At the r2SCAN+rVV10 level, Rb4Re6S13 (C2/c) shows an energy above hull of 4 meV/atom, a cohesive energy of 4.87 eV/atom, a density of 5.59 g/cm³ and a formation energy with spin-orbit coupling of -0.880 eV/atom.
At the r2SCAN+rVV10 shifted to the HSE06 gap level, ScPSe2S2 (P-1, No. 2) shows a refractive index at long wavelengths of 2.54, an electronic permittivity of 6.47, a refractive index at 589 nm of 2.78, a birefringence at long wavelengths of 0.275, a birefringence at 589 nm of 0.363 and an onset of direct absorption at 1 per μm of 2.25 eV.
According to DFT-r2SCAN, ZrIrIn2 (Cmcm, No. 63) has a unscreened plasma energy of free electrons of 3.48 eV, a least unscreened plasma energy over polarisations of 2.00 eV, a lowest plasmon of 14.55 eV, a plasmonic quality −ε1/ε2 at 633 nm of 0.09, a sunlight absorbed by an opaque piece of 42 % and a daylight through a 10 nm film of 20 %.
At the DFT-r2SCAN level, KAu3In4 (P4/mmm) shows a field gradient Vzz (K) of 1.51 ×10²¹ V/m², a field gradient's asymmetry (K) of 0.00, a quadrupole coupling size (K) of 2.20 MHz, a highest NQR line (K) of 1.10 MHz, a field gradient Vzz (In) of -1.71 ×10²¹ V/m² and a field gradient's asymmetry (In) of 0.89.